Relaxed structures from a DFT study of GaEt3 adsorbed on fluorinated β-Ga2O3(010), with 2.9 terminal F and 8.7 bridging F per nm²

They can include metastable forms and reference structures, such as a clean host or a free molecule. Learned potentials proposed many of the starting structures, and made any amorphous part.

A slab (C6F32Ga49H15O56), relaxed in r2SCAN+rVV10 with the first 48 atoms held:
158
Lattice="11.595 0 0 -2.9132 11.8541 0 0 0 31" pbc="T T F"
F 0.421 1.846 5.002
F 6.207 1.847 5.006
F 2.45 10.017 5.001
F 8.243 10.016 5
F 1.438 5.93 5.186
F 7.235 5.929 5.186
F 4.337 5.929 5.371
F 10.134 5.93 5.371
Ga 0.072 5.023 6.224
Ga 5.868 5.022 6.224
Ga 2.802 6.839 6.224
Ga 8.6 6.838 6.224
F 1.545 0.019 6.572
F 7.342 0.02 6.572
Ga 1.179 1.976 6.566
Ga 6.975 1.976 6.567
O 1.456 3.825 6.609
F 4.438 3.794 6.647
O 7.253 3.825 6.608
F 10.237 3.793 6.646
O 1.418 8.035 6.608
O 7.216 8.034 6.609
F -1.565 8.067 6.646
F 4.232 8.066 6.645
Ga 1.692 9.885 6.566
Ga 7.489 9.884 6.566
F 1.327 11.842 6.574
F 7.125 11.844 6.573
O 0.003 5.939 7.832
O 2.871 5.923 7.832
O 5.801 5.938 7.832
O 8.669 5.922 7.832
O 2.711 2.022 7.922
O 8.508 2.022 7.923
Ga 2.882 4.02 7.894
Ga 8.68 4.019 7.893
Ga -0.009 7.841 7.893
Ga 5.79 7.84 7.894
O 0.161 9.838 7.921
O 5.959 9.839 7.92
Ga 4.268 1.071 8.055
Ga 10.066 1.071 8.054
O 0.104 1.823 8.086
O 5.9 1.823 8.087
O 2.77 10.037 8.085
O 8.567 10.038 8.085
Ga -1.396 10.79 8.053
Ga 4.402 10.79 8.053
Ga -0.045 4.848 9.321
Ga 5.766 4.838 9.313
Ga 2.904 7.02 9.309
Ga 8.709 7.013 9.315
O 4.156 3.966 9.379
O 9.952 3.954 9.376
O -1.285 7.896 9.368
O 4.511 7.896 9.361
O 7.326 3.824 9.476
O 1.536 3.857 9.466
O 1.34 8.027 9.469
O 7.133 8.013 9.461
O 4.255 0.071 9.592
O 10.064 0.06 9.58
Ga 7.139 1.825 9.58
Ga 1.342 1.866 9.556
Ga 1.545 10.018 9.575
Ga 7.325 10.008 9.558
O -1.395 11.812 9.58
O 4.405 11.768 9.63
O 8.605 5.959 10.831
Ga 8.769 4.041 10.894
Ga 2.973 4.095 10.886
O 0.054 5.885 10.852
O 5.852 5.861 10.856
O 2.805 6.006 10.852
Ga -0.107 7.805 10.883
Ga 5.691 7.783 10.856
O 2.785 2.104 10.993
O 8.581 2.061 11
O 0.08 9.79 10.98
O 5.88 9.782 11.004
Ga 4.349 1.079 11.144
Ga 10.162 1.084 11.116
O 5.99 1.892 11.116
O 0.161 1.987 11.07
O 2.696 9.931 11.105
O 8.506 9.897 11.064
Ga -1.488 10.79 11.118
Ga 4.31 10.797 11.243
O -1.363 7.747 12.344
O 4.446 7.757 12.335
O 4.199 4.143 12.383
O 10.008 4.134 12.381
Ga 5.856 4.828 12.373
Ga 0.038 4.896 12.393
Ga 2.795 7.049 12.363
Ga 8.626 6.96 12.358
Ga 1.431 1.933 12.544
O 1.595 3.949 12.516
O 7.408 3.898 12.527
O 7.072 7.909 12.452
O 1.222 7.954 12.508
Ga 7.24 9.953 12.542
O 1.439 0.029 12.601
O 4.256 0.031 12.646
O 10.139 -0.001 12.601
Ga 7.217 1.833 12.643
Ga 1.424 9.983 12.594
O 4.348 11.773 12.84
O 8.674 2.107 13.849
F -0.105 2.189 13.812
F 5.66 2.188 13.768
F 2.744 5.97 13.85
Ga 5.61 7.87 13.765
F 2.887 9.7 13.803
F 8.772 9.694 13.785
O 2.799 2.178 13.879
Ga 8.909 3.95 13.878
Ga 3.091 4.014 13.874
F 5.891 5.941 13.874
F 8.558 5.928 13.868
F 0.06 5.961 13.899
Ga -0.307 7.922 13.865
O 5.901 9.671 13.89
O -0.02 9.755 13.857
Ga 10.106 0.936 14.199
Ga -1.419 10.948 14.206
Ga 4.127 0.963 14.257
Ga 4.481 10.816 14.521
F 0.042 0.006 15.055
F 4.528 7.576 15.244
F 2.69 0.039 15.284
F 5.328 0.227 15.329
F 9.038 0.038 15.355
F -1.169 7.777 15.392
F 9.529 4.149 15.503
F 3.738 4.252 15.494
H 1.868 7.441 15.646
H 7.226 7.044 15.711
H 7.199 8.81 15.978
H 3.334 9.591 16.352
C 4.214 10.24 16.404
C 7.344 7.838 16.458
H 5.154 9.675 16.516
C 1.608 7.615 16.695
H 8.392 7.789 16.755
H 1.425 8.684 16.821
H 0.667 7.1 16.89
Ga 4.515 7.659 17.18
H 7.845 0.105 17.509
H 2.783 6.007 17.543
C 4.103 11.254 17.534
H 3.176 11.816 17.458
C 2.713 7.099 17.613
C 6.405 7.632 17.646
H 6.595 6.667 18.127
H 6.573 8.395 18.412
H 4.118 10.759 18.511
H 2.503 7.333 18.66

A slab (C6F32Ga49H15O56), relaxed in r2SCAN+rVV10 with the first 48 atoms held:
158
Lattice="11.595 0 0 -2.9132 11.8541 0 0 0 31" pbc="T T F"
F 0.421 1.846 5.002
F 6.207 1.847 5.006
F 2.45 10.017 5.001
F 8.243 10.016 5
F 1.438 5.93 5.186
F 7.235 5.929 5.186
F 4.337 5.929 5.371
F 10.134 5.93 5.371
Ga 0.072 5.023 6.224
Ga 5.868 5.022 6.224
Ga 2.802 6.839 6.224
Ga 8.6 6.838 6.224
F 1.545 0.019 6.572
F 7.342 0.02 6.572
Ga 1.179 1.976 6.566
Ga 6.975 1.976 6.567
O 1.456 3.825 6.609
F 4.438 3.794 6.647
O 7.253 3.825 6.608
F 10.237 3.793 6.646
O 1.418 8.035 6.608
O 7.216 8.034 6.609
F -1.565 8.067 6.646
F 4.232 8.066 6.645
Ga 1.692 9.885 6.566
Ga 7.489 9.884 6.566
F 1.327 11.842 6.574
F 7.125 11.844 6.573
O 0.003 5.939 7.832
O 2.871 5.923 7.832
O 5.801 5.938 7.832
O 8.669 5.922 7.832
O 2.711 2.022 7.922
O 8.508 2.022 7.923
Ga 2.882 4.02 7.894
Ga 8.68 4.019 7.893
Ga -0.009 7.841 7.893
Ga 5.79 7.84 7.894
O 0.161 9.838 7.921
O 5.959 9.839 7.92
Ga 4.268 1.071 8.055
Ga 10.066 1.071 8.054
O 0.104 1.823 8.086
O 5.9 1.823 8.087
O 2.77 10.037 8.085
O 8.567 10.038 8.085
Ga -1.396 10.79 8.053
Ga 4.402 10.79 8.053
Ga 5.764 4.847 9.319
Ga -0.037 4.852 9.323
Ga 2.906 7.019 9.314
Ga 8.709 7.007 9.329
O 4.16 3.965 9.368
O 9.953 3.972 9.377
O -1.282 7.89 9.378
O 4.513 7.896 9.369
O 1.537 3.849 9.467
O 7.335 3.845 9.473
O 1.336 8.018 9.472
O 7.133 8.013 9.469
O 4.26 0.058 9.584
O 10.062 0.059 9.586
Ga 7.142 1.849 9.564
Ga 1.342 1.856 9.558
Ga 1.537 10.003 9.567
Ga 7.331 10.004 9.562
O -1.394 11.798 9.588
O 4.408 11.789 9.601
Ga 2.983 4.078 10.878
Ga 8.778 4.077 10.896
O 0.071 5.876 10.861
O 5.862 5.873 10.859
O 2.814 5.991 10.85
O 8.609 5.995 10.877
Ga -0.115 7.79 10.906
Ga 5.69 7.785 10.877
O 2.788 2.085 10.979
O 8.587 2.078 10.987
O 0.083 9.779 10.991
O 5.881 9.777 10.999
Ga 4.359 1.078 11.124
Ga 10.158 1.081 11.126
O 5.976 1.936 11.082
O 0.168 1.961 11.075
O 2.703 9.906 11.092
O 8.499 9.895 11.079
Ga -1.491 10.776 11.13
Ga 4.308 10.786 11.164
O 4.226 4.109 12.345
O 10.024 4.116 12.367
Ga 5.862 4.849 12.384
Ga 0.056 4.872 12.395
Ga 2.811 7.011 12.373
Ga 8.641 7.005 12.419
O -1.323 7.745 12.392
O 4.446 7.757 12.354
Ga 1.44 1.91 12.55
O 1.611 3.916 12.521
O 7.415 3.904 12.519
O 7.067 7.943 12.531
O 1.262 7.954 12.527
O 1.458 0.008 12.622
Ga 7.241 1.896 12.575
Ga 1.42 9.948 12.572
Ga 7.222 9.949 12.564
O 1.391 11.852 12.616
O 7.208 11.85 12.619
O 4.349 11.841 12.686
O 2.851 2.119 13.844
O 8.671 2.116 13.849
F -0.108 2.152 13.804
F 5.665 2.19 13.763
F 2.809 5.911 13.846
Ga 5.549 7.888 13.841
F 2.96 9.73 13.83
F 8.766 9.739 13.793
Ga 3.139 3.959 13.852
Ga 8.946 3.958 13.883
F 0.084 5.943 13.886
F 5.874 5.944 13.87
F 8.545 5.895 13.88
O 0.011 9.746 13.881
O 5.81 9.723 13.885
Ga -0.248 7.897 13.953
Ga 4.237 0.935 14.211
Ga 10.068 0.922 14.22
Ga -1.387 10.942 14.23
Ga 4.408 10.924 14.321
F 0.01 0.013 15.08
F 5.726 0.105 15.055
F 2.869 0.017 15.266
F 8.757 0.023 15.272
H 1.78 7.501 15.268
F -1.371 7.803 15.303
F 3.907 4.101 15.416
F 9.718 4.102 15.446
F 4.707 7.669 15.405
H 4.328 10.022 16.035
H 1.454 5.211 16.301
H -0.114 6.026 16.408
C 1.635 7.38 16.358
H 5.855 5.408 16.521
C 0.928 6.072 16.724
H 1.071 8.249 16.713
H 2.792 10.434 16.831
C 3.854 10.292 17.022
Ga 3.465 7.39 17.196
H 4.295 11.243 17.326
C 5.744 5.596 17.59
H 3.703 4.877 17.685
H 0.94 5.93 17.808
H 6.334 6.485 17.83
C 4.122 9.115 17.934
C 4.269 5.766 17.963
H 6.203 4.754 18.118
H 5.185 9.037 18.174
H 3.601 9.293 18.882
H 4.173 5.878 19.05

A slab (C6F32Ga49H15O56), relaxed in r2SCAN+rVV10 with the first 48 atoms held:
158
Lattice="11.595 0 0 -2.9132 11.8541 0 0 0 31" pbc="T T F"
F 0.421 1.846 5.002
F 6.207 1.847 5.006
F 2.45 10.017 5.001
F 8.243 10.016 5
F 1.438 5.93 5.186
F 7.235 5.929 5.186
F 4.337 5.929 5.371
F 10.134 5.93 5.371
Ga 0.072 5.023 6.224
Ga 5.868 5.022 6.224
Ga 2.802 6.839 6.224
Ga 8.6 6.838 6.224
F 1.545 0.019 6.572
F 7.342 0.02 6.572
Ga 1.179 1.976 6.566
Ga 6.975 1.976 6.567
O 1.456 3.825 6.609
F 4.438 3.794 6.647
O 7.253 3.825 6.608
F 10.237 3.793 6.646
O 1.418 8.035 6.608
O 7.216 8.034 6.609
F -1.565 8.067 6.646
F 4.232 8.066 6.645
Ga 1.692 9.885 6.566
Ga 7.489 9.884 6.566
F 1.327 11.842 6.574
F 7.125 11.844 6.573
O 0.003 5.939 7.832
O 2.871 5.923 7.832
O 5.801 5.938 7.832
O 8.669 5.922 7.832
O 2.711 2.022 7.922
O 8.508 2.022 7.923
Ga 2.882 4.02 7.894
Ga 8.68 4.019 7.893
Ga -0.009 7.841 7.893
Ga 5.79 7.84 7.894
O 0.161 9.838 7.921
O 5.959 9.839 7.92
Ga 4.268 1.071 8.055
Ga 10.066 1.071 8.054
O 0.104 1.823 8.086
O 5.9 1.823 8.087
O 2.77 10.037 8.085
O 8.567 10.038 8.085
Ga -1.396 10.79 8.053
Ga 4.402 10.79 8.053
Ga 5.76 4.841 9.313
Ga -0.042 4.851 9.323
Ga 2.909 7.013 9.321
Ga 8.712 7.017 9.315
O 4.152 3.966 9.377
O 9.956 3.959 9.373
O -1.278 7.9 9.373
O 4.515 7.892 9.382
O 7.328 3.835 9.469
O 1.536 3.857 9.467
O 1.346 8.03 9.476
O 7.13 8.004 9.462
Ga 7.321 9.993 9.548
O 10.063 0.047 9.574
O 4.261 0.079 9.607
Ga 7.135 1.844 9.569
Ga 1.343 1.862 9.558
Ga 1.54 10.024 9.572
O -1.396 11.805 9.58
O 4.412 11.784 9.604
O 8.62 5.971 10.836
Ga 2.97 4.082 10.89
Ga 8.777 4.055 10.891
O 0.076 5.893 10.851
O 5.842 5.852 10.861
O 2.826 6.005 10.873
Ga -0.095 7.807 10.889
Ga 5.691 7.767 10.897
O 2.773 2.087 10.992
O 8.586 2.065 10.981
O 0.084 9.798 10.989
O 5.88 9.764 10.991
Ga 10.158 1.072 11.108
O 5.984 1.911 11.101
O 0.156 1.971 11.065
O 8.513 9.871 11.05
O 2.688 9.951 11.112
Ga -1.494 10.786 11.117
Ga 4.347 1.087 11.178
Ga 4.315 10.79 11.172
O 4.21 4.071 12.369
O 10.026 4.142 12.369
Ga 5.853 4.795 12.365
Ga 0.056 4.902 12.393
Ga 2.826 7.038 12.392
Ga 8.654 6.96 12.374
O -1.326 7.742 12.365
O 4.47 7.768 12.415
O 1.6 3.939 12.506
O 7.434 3.904 12.497
O 7.082 7.881 12.472
O 1.273 7.987 12.537
Ga 7.258 9.919 12.513
Ga 1.411 1.908 12.552
Ga 7.24 1.868 12.594
Ga 1.4 10.029 12.585
O 7.187 11.828 12.58
O -1.517 11.852 12.614
O 4.265 0.075 12.718
O 4.368 11.797 12.736
F -0.121 2.148 13.792
F 5.761 2.138 13.797
O 8.68 2.127 13.826
F 8.776 9.64 13.781
F 2.918 9.882 13.843
O 2.759 2.139 13.879
Ga 3.09 3.975 13.864
Ga 8.938 3.967 13.873
F 2.794 5.937 13.864
F 5.901 5.853 13.863
F 8.583 5.923 13.884
F 0.1 5.967 13.893
Ga 5.652 7.798 13.876
Ga -0.251 7.937 13.885
O 5.969 9.642 13.871
O -0.002 9.784 13.868
Ga 10.039 0.918 14.18
Ga -1.493 10.91 14.217
Ga 4.604 10.759 14.284
Ga 4.134 1.013 14.37
F 8.458 11.794 15.049
H 2.082 8.165 15.249
F 8.714 0.052 15.251
F -1.102 7.798 15.415
F 3.805 4.138 15.457
F 9.624 4.104 15.476
F 5.052 7.646 15.515
F -0.588 11.814 15.46
F 4.073 10.266 16
C 4.903 0.604 16.12
H 5.989 0.706 16.067
H 1.131 6.983 16.19
C 1.93 7.727 16.24
H 1.701 11.402 16.249
H 2.859 7.208 16.475
H 4.546 2.533 17.047
H 0.646 9.325 16.957
C 4.315 1.484 17.224
H 3.23 1.386 17.263
C 1.566 8.812 17.253
Ga 2.937 10.158 17.544
H 5.924 10.525 17.953
H 4.716 1.212 18.205
H 1.365 8.373 18.235
H 6.998 0.341 18.422
C 4.017 11.171 18.798
C 5.414 10.547 18.917
H 5.377 9.524 19.295
H 6.033 11.126 19.605
H 3.515 11.214 19.766

A slab (C6F32Ga49H15O56), relaxed in r2SCAN+rVV10 with the first 48 atoms held:
158
Lattice="11.595 0 0 -2.9132 11.8541 0 0 0 31" pbc="T T F"
F 0.421 1.846 5.002
F 6.207 1.847 5.006
F 2.45 10.017 5.001
F 8.243 10.016 5
F 1.438 5.93 5.186
F 7.235 5.929 5.186
F 4.337 5.929 5.371
F 10.134 5.93 5.371
Ga 0.072 5.023 6.224
Ga 5.868 5.022 6.224
Ga 2.802 6.839 6.224
Ga 8.6 6.838 6.224
F 1.545 0.019 6.572
F 7.342 0.02 6.572
Ga 1.179 1.976 6.566
Ga 6.975 1.976 6.567
O 1.456 3.825 6.609
F 4.438 3.794 6.647
O 7.253 3.825 6.608
F 10.237 3.793 6.646
O 1.418 8.035 6.608
O 7.216 8.034 6.609
F -1.565 8.067 6.646
F 4.232 8.066 6.645
Ga 1.692 9.885 6.566
Ga 7.489 9.884 6.566
F 1.327 11.842 6.574
F 7.125 11.844 6.573
O 0.003 5.939 7.832
O 2.871 5.923 7.832
O 5.801 5.938 7.832
O 8.669 5.922 7.832
O 2.711 2.022 7.922
O 8.508 2.022 7.923
Ga 2.882 4.02 7.894
Ga 8.68 4.019 7.893
Ga -0.009 7.841 7.893
Ga 5.79 7.84 7.894
O 0.161 9.838 7.921
O 5.959 9.839 7.92
Ga 4.268 1.071 8.055
Ga 10.066 1.071 8.054
O 0.104 1.823 8.086
O 5.9 1.823 8.087
O 2.77 10.037 8.085
O 8.567 10.038 8.085
Ga -1.396 10.79 8.053
Ga 4.402 10.79 8.053
Ga 5.765 4.842 9.313
Ga -0.036 4.852 9.325
Ga 2.904 7.02 9.312
Ga 8.71 7.002 9.335
O 4.161 3.961 9.372
O 9.952 3.973 9.378
O -1.282 7.886 9.38
O 4.512 7.896 9.366
O 1.539 3.849 9.468
O 7.335 3.842 9.473
O 1.335 8.018 9.469
O 7.134 8.012 9.469
O 4.257 0.061 9.585
O 10.063 0.059 9.586
Ga 7.142 1.848 9.566
Ga 1.34 1.859 9.559
Ga 1.533 10.003 9.561
Ga 7.332 10.004 9.562
O -1.396 11.803 9.586
O 4.408 11.788 9.602
O 2.816 5.989 10.847
Ga 2.986 4.08 10.884
Ga 8.78 4.075 10.898
O 0.076 5.872 10.864
O 5.86 5.868 10.852
O 8.607 5.993 10.884
Ga -0.115 7.787 10.912
Ga 5.692 7.781 10.869
O 2.788 2.09 10.986
O 8.588 2.075 10.988
O 0.075 9.785 10.981
O 5.878 9.775 11.001
Ga 4.356 1.077 11.127
Ga 10.161 1.08 11.127
O 5.974 1.933 11.087
O 0.167 1.968 11.077
O 2.696 9.912 11.083
O 8.497 9.897 11.079
Ga -1.497 10.783 11.129
Ga 4.302 10.784 11.165
O 4.447 7.752 12.343
O 4.221 4.12 12.365
O 10.027 4.115 12.371
Ga 5.867 4.841 12.372
Ga 0.056 4.884 12.407
Ga 2.806 7.017 12.364
Ga 8.653 7.002 12.434
O -1.309 7.727 12.398
O 1.611 3.923 12.533
O 7.413 3.888 12.513
O 7.073 7.937 12.526
O 1.257 7.96 12.504
O 1.446 0.023 12.617
Ga 1.444 1.923 12.554
Ga 7.241 1.89 12.576
Ga 1.397 9.948 12.553
Ga 7.214 9.946 12.561
O 7.198 11.848 12.619
O 1.382 11.851 12.619
O 4.344 11.836 12.693
F -0.108 2.15 13.807
F 5.676 2.161 13.792
Ga 5.556 7.872 13.82
F 2.953 9.728 13.792
F 8.743 9.753 13.794
O 2.864 2.128 13.852
O 8.669 2.112 13.852
Ga 3.131 3.976 13.871
Ga 8.949 3.952 13.884
F 0.094 5.931 13.917
F 2.783 5.943 13.854
F 5.891 5.932 13.857
F 8.52 5.867 13.874
O 5.809 9.705 13.896
O -0.031 9.753 13.852
Ga -0.248 7.896 13.99
Ga 4.231 0.92 14.222
Ga 10.064 0.921 14.22
Ga -1.411 10.952 14.219
Ga 4.409 10.921 14.326
H 1.665 8.235 15.012
F 5.678 0.049 15.103
F 11.585 0.016 15.091
F -1.542 7.733 15.185
F 2.835 0.022 15.265
F 8.745 0.022 15.274
F 4.685 7.536 15.362
F 9.713 4.087 15.453
F 3.802 4.168 15.476
H 4.168 9.893 15.876
C 1.456 7.912 16.043
H 1.047 6.901 16.085
H -0.403 8.9 16.706
H 1.022 9.95 16.67
Ga 3.283 7.913 16.895
C 0.674 8.937 16.875
C 4.069 9.757 16.987
H 6.137 9.134 17.218
H 3.385 10.536 17.326
H 2.364 4.976 17.453
H 5.873 10.837 17.606
C 5.429 9.841 17.655
H 4.637 5.994 17.754
H 0.821 8.756 17.945
C 3.752 6.49 18.164
C 2.628 5.479 18.384
H 5.325 9.579 18.711
H 1.722 5.951 18.773
H 2.919 4.703 19.098
H 4.061 6.947 19.109

A slab (C6F32Ga49H15O56), relaxed in r2SCAN+rVV10 with the first 48 atoms held:
158
Lattice="11.595 0 0 -2.9132 11.8541 0 0 0 31" pbc="T T F"
F 0.421 1.846 5.002
F 6.207 1.847 5.006
F 2.45 10.017 5.001
F 8.243 10.016 5
F 1.438 5.93 5.186
F 7.235 5.929 5.186
F 4.337 5.929 5.371
F 10.134 5.93 5.371
Ga 0.072 5.023 6.224
Ga 5.868 5.022 6.224
Ga 2.802 6.839 6.224
Ga 8.6 6.838 6.224
F 1.545 0.019 6.572
F 7.342 0.02 6.572
Ga 1.179 1.976 6.566
Ga 6.975 1.976 6.567
O 1.456 3.825 6.609
F 4.438 3.794 6.647
O 7.253 3.825 6.608
F 10.237 3.793 6.646
O 1.418 8.035 6.608
O 7.216 8.034 6.609
F -1.565 8.067 6.646
F 4.232 8.066 6.645
Ga 1.692 9.885 6.566
Ga 7.489 9.884 6.566
F 1.327 11.842 6.574
F 7.125 11.844 6.573
O 0.003 5.939 7.832
O 2.871 5.923 7.832
O 5.801 5.938 7.832
O 8.669 5.922 7.832
O 2.711 2.022 7.922
O 8.508 2.022 7.923
Ga 2.882 4.02 7.894
Ga 8.68 4.019 7.893
Ga -0.009 7.841 7.893
Ga 5.79 7.84 7.894
O 0.161 9.838 7.921
O 5.959 9.839 7.92
Ga 4.268 1.071 8.055
Ga 10.066 1.071 8.054
O 0.104 1.823 8.086
O 5.9 1.823 8.087
O 2.77 10.037 8.085
O 8.567 10.038 8.085
Ga -1.396 10.79 8.053
Ga 4.402 10.79 8.053
Ga -0.031 4.833 9.305
Ga 5.755 4.847 9.316
Ga 2.92 7.018 9.313
Ga 8.7 7.024 9.308
O 4.158 3.956 9.373
O 9.954 3.963 9.368
O -1.286 7.898 9.366
O 4.517 7.908 9.372
O 1.532 3.827 9.472
O 7.333 3.85 9.462
O 1.336 8.009 9.46
O 7.142 8.038 9.475
O 4.271 0.05 9.579
O 10.055 0.094 9.623
Ga 1.336 1.831 9.573
Ga 7.141 1.857 9.562
Ga 1.53 10 9.557
Ga 7.332 10.039 9.576
O -1.379 11.775 9.612
O 4.398 11.806 9.58
O 0.06 5.851 10.849
O 5.859 5.899 10.834
O 2.82 5.968 10.83
Ga 2.981 4.048 10.891
Ga 8.767 4.084 10.865
O 8.611 6.004 10.851
Ga -0.1 7.768 10.86
Ga 5.699 7.821 10.892
O 2.793 2.059 10.988
O 8.583 2.088 11.012
O 0.084 9.765 11.01
O 5.881 9.805 10.992
Ga 4.366 1.067 11.118
O 0.196 1.896 11.106
O 5.957 1.975 11.071
O 2.714 9.873 11.065
O 8.472 9.974 11.111
Ga 4.304 10.789 11.12
Ga 10.154 1.071 11.226
Ga -1.485 10.788 11.194
O 10.013 4.109 12.344
Ga 0.074 4.794 12.349
O -1.34 7.742 12.341
O 4.224 4.137 12.373
Ga 5.843 4.902 12.365
Ga 2.843 6.96 12.362
Ga 8.599 7.054 12.357
O 4.457 7.736 12.369
O 1.65 3.915 12.501
O 7.399 3.956 12.469
O 1.275 7.893 12.466
O 7.042 7.966 12.518
Ga 1.45 9.919 12.542
O 7.22 0.02 12.606
Ga 1.454 1.846 12.607
Ga 7.225 1.923 12.557
Ga 7.221 10.041 12.625
O 1.418 11.82 12.594
O 10.074 0.096 12.803
O -1.41 11.782 12.762
F -0.022 2.187 13.741
F 8.753 9.718 13.743
O 2.907 2.112 13.828
F 5.689 2.181 13.799
Ga 8.881 4.001 13.804
F 8.562 5.934 13.848
Ga -0.202 7.824 13.8
F 2.973 9.652 13.799
O 5.772 9.762 13.843
O 8.548 2.211 13.929
Ga 3.135 3.954 13.876
F 0.098 5.899 13.858
F 2.785 5.934 13.877
F 5.889 5.939 13.875
Ga 5.543 7.921 13.876
O 0.129 9.617 13.933
Ga 4.292 0.916 14.191
Ga 4.341 10.928 14.205
Ga -1.232 10.799 14.368
Ga 9.928 1.038 14.495
F 2.807 11.835 15.04
F -1.34 7.543 15.223
F 9.933 4.341 15.284
F 0.195 11.848 15.266
F 5.378 11.845 15.362
F 3.7 4.147 15.521
H 1.347 7.23 15.516
F 4.915 7.717 15.499
H 7.268 4.743 15.617
F -2.042 10.774 15.912
H 1.148 1.415 16.157
H 0.245 2.926 16.205
C 10.587 1.154 16.329
Ga 10.111 5.978 16.495
C 0.283 1.91 16.597
H 0.844 5.017 16.571
H 7.842 7.013 16.559
C 1.222 7.151 16.606
H 10.635 0.134 16.705
C 7.367 4.897 16.699
H 9.733 1.634 16.821
H 6.342 5.042 17.049
C 0.403 5.92 17.002
C 8.24 6.109 17.03
H 2.247 7.08 16.978
H 0.79 8.086 16.965
H 7.748 3.973 17.134
H 0.464 1.972 17.674
H 0.448 5.785 18.086
H 8.215 6.298 18.107

A slab (C6F32Ga49H15O56), relaxed in r2SCAN+rVV10 with the first 48 atoms held:
158
Lattice="11.595 0 0 -2.9132 11.8541 0 0 0 31" pbc="T T F"
F 0.421 1.846 5.002
F 6.207 1.847 5.006
F 2.45 10.017 5.001
F 8.243 10.016 5
F 1.438 5.93 5.186
F 7.235 5.929 5.186
F 4.337 5.929 5.371
F 10.134 5.93 5.371
Ga 0.072 5.023 6.224
Ga 5.868 5.022 6.224
Ga 2.802 6.839 6.224
Ga 8.6 6.838 6.224
F 1.545 0.019 6.572
F 7.342 0.02 6.572
Ga 1.179 1.976 6.566
Ga 6.975 1.976 6.567
O 1.456 3.825 6.609
F 4.438 3.794 6.647
O 7.253 3.825 6.608
F 10.237 3.793 6.646
O 1.418 8.035 6.608
O 7.216 8.034 6.609
F -1.565 8.067 6.646
F 4.232 8.066 6.645
Ga 1.692 9.885 6.566
Ga 7.489 9.884 6.566
F 1.327 11.842 6.574
F 7.125 11.844 6.573
O 0.003 5.939 7.832
O 2.871 5.923 7.832
O 5.801 5.938 7.832
O 8.669 5.922 7.832
O 2.711 2.022 7.922
O 8.508 2.022 7.923
Ga 2.882 4.02 7.894
Ga 8.68 4.019 7.893
Ga -0.009 7.841 7.893
Ga 5.79 7.84 7.894
O 0.161 9.838 7.921
O 5.959 9.839 7.92
Ga 4.268 1.071 8.055
Ga 10.066 1.071 8.054
O 0.104 1.823 8.086
O 5.9 1.823 8.087
O 2.77 10.037 8.085
O 8.567 10.038 8.085
Ga -1.396 10.79 8.053
Ga 4.402 10.79 8.053
Ga -0.032 4.839 9.314
Ga 5.752 4.847 9.321
Ga 2.912 7.014 9.314
Ga 8.702 7.02 9.308
O 4.154 3.954 9.376
O 9.954 3.966 9.378
O -1.287 7.897 9.362
O 4.513 7.896 9.369
O 1.528 3.825 9.476
O 7.334 3.857 9.465
O 1.335 8.013 9.462
O 7.138 8.027 9.469
O 4.267 0.059 9.581
O 10.053 0.071 9.591
Ga 1.342 1.825 9.579
Ga 7.139 1.865 9.556
Ga 1.527 10.008 9.559
Ga 7.343 10.018 9.575
O -1.392 11.768 9.631
O 4.401 11.811 9.58
O 2.808 5.96 10.831
Ga 2.971 4.042 10.894
Ga 8.77 4.094 10.885
O 0.054 5.862 10.857
O 5.852 5.885 10.851
O 8.604 6.006 10.85
Ga -0.106 7.784 10.858
Ga 5.69 7.805 10.884
O 2.783 2.061 10.999
O 8.583 2.103 10.992
O 0.083 9.782 11.006
O 5.878 9.79 10.979
Ga 4.364 1.083 11.116
Ga 10.147 1.08 11.143
O 0.193 1.893 11.116
O 5.958 1.987 11.069
O 2.709 9.893 11.066
O 8.494 9.931 11.106
Ga 4.309 10.788 11.117
Ga -1.487 10.797 11.244
O 4.436 7.745 12.348
O -1.352 7.76 12.337
O 4.21 4.132 12.38
O 9.999 4.137 12.379
Ga 0.058 4.829 12.374
Ga 5.837 4.892 12.389
Ga 2.828 6.963 12.357
Ga 8.593 7.051 12.359
Ga 7.23 1.931 12.542
O 1.611 3.9 12.528
O 7.394 3.945 12.511
O 1.272 7.908 12.455
O 7.021 7.955 12.507
Ga 1.441 9.95 12.545
O 7.237 0.028 12.6
O 10.054 0.032 12.646
Ga 1.42 1.834 12.643
Ga 7.222 9.986 12.594
O 1.43 11.851 12.6
O -1.448 11.774 12.84
O 2.878 2.107 13.848
F -0.136 2.188 13.768
F 5.694 2.191 13.811
F 8.543 5.964 13.839
Ga -0.195 7.87 13.774
F 2.975 9.69 13.789
F 8.682 9.706 13.807
O 8.596 2.177 13.878
Ga 3.111 3.949 13.878
Ga 8.891 4.011 13.871
F 0.082 5.941 13.878
F 2.762 5.929 13.867
F 5.862 5.954 13.893
Ga 5.501 7.918 13.864
O 0.1 9.671 13.892
O 5.777 9.755 13.854
Ga 4.312 0.938 14.196
Ga 4.38 10.948 14.205
Ga 9.924 0.963 14.259
Ga -1.313 10.821 14.522
F 5.844 0.007 15.053
F -1.302 7.585 15.246
F 8.488 0.038 15.283
F 11.121 0.235 15.338
F 3.251 0.037 15.355
F 4.692 7.765 15.417
F 3.721 4.151 15.506
F 9.536 4.259 15.489
H 1.423 7.127 15.569
H 7.644 6.608 15.965
H 1.424 8.867 15.978
H 7.426 8.346 16.218
C 1.57 7.859 16.374
H 9.109 9.643 16.377
C -1.588 10.266 16.409
H -0.667 9.667 16.526
H 2.627 7.767 16.63
C 7.468 7.374 16.721
H 6.481 7.197 17.148
Ga -1.241 7.661 17.18
H 0.366 0.05 17.44
H 2.127 0.091 17.52
C -1.656 11.29 17.533
C 0.663 7.561 17.566
C 8.548 7.338 17.8
H 0.85 6.554 17.952
H 8.57 6.358 18.288
H 0.87 8.248 18.391
H -1.688 10.798 18.511
H 8.347 8.07 18.588
